Computed values

* reaction [Ni(H2O)6]²⁺ + NO2⁻ ⇌ [Ni(NO2)(H2O)4]⁺ + 2 H2O in aqueous solution, ligand, in any protonation state: nitrite: r²SCAN-D4/SMD//B3LYP-D4 with no outer waters (remark: the same calculation in ωB97M-V/SMD missed its lab check; the method's mean absolute error on like measurements is 8.8 log units) log stability constant (log₁₀ K) at 25 °C 5.9
* the gas-phase ion-pair formation e⁻ + Mn(OH)(CO)3 → Mn(OH)(CO)2⁻ + CO⁺ + e⁻: PBE0-D3(BJ)//ωB97X-D3(BJ) (remark: not checked against measurements; the double hybrid and the other functionals disagree; a ground state's spin is unsure) 0 K thermochemical limit for the reaction 13.71 eV
* low-density a-InGaZnO4 (ρ = 5.53 g/cm³), H atom (neighbours In at 1.72 Å (which has 4 O); nearest O at 2.59 and 2.73 Å) at an O vacancy holding two H (charge 0; as two H on metals; the missing O was bonded to 2 In and 1 Zn; nearest metals In at 2.0 Å, Zn at 2.1 Å, In at 2.1 Å, Zn at 3.6 Å and Zn at 3.6 Å): LAK on r²SCAN geometries (remark: such values missed their lab check, which had only other elements; a learned potential made the glass) ²H NMR quadrupolar coupling parameter C_Q 0.065 MHz, quadrupolar asymmetry 0.03
* Si(111):H (1 H per topmost Si), ordered monolayer of the alkyne C12H5F17 (Si-H* + R-C≡CH → Si-CH=CHR*, R = 1H,1H,2H,2H-perfluorodecyl), 3.13 molecules per nm², 2 per cell: BEEF-vdW on rev-vdW-DF2 geometries (remark: not checked against measurements) reaction energy per molecule relative to the uncoated surface and gas-phase molecules (negative = favorable) -2.82 eV